Simulation summary

RhRuMnGe (space group F4̄3m, No. 216); DFT-PBEsol; net magnetic moment: 1.00 μB per atom
iron diboride (FeB₂) (space group P6/mmm, No. 191); rVV10; net magnetic moment: 0.23 μB per atom
MoMn₂ (space group I4/mmm, No. 139); DFT-PBEsol; net magnetic moment: 0.77 μB per atom
MnTiF6 (space group Fm-3m), -1% uniaxial strain along [111]; MS-B86bl; net magnetic moment: 0.62 μB per atom